Computed values

## substitutional copper (Cu_In) with additional hydrogen near the a-HfO2/a-In2O3 heterointerface, within non-crystalline In2O3, 3.2 Å from interface no. 1
r2SCAN results
remark: one site in one model; shallow levels aren't counted; includes a wider rearrangement of the stack; a more oxidized form may be more stable; its depth differs with its charge
stable charge with the Fermi level at the VBM of amorphous In2O3: 4 e
stable charge with the Fermi level at the CBM of amorphous In2O3: 0.00 e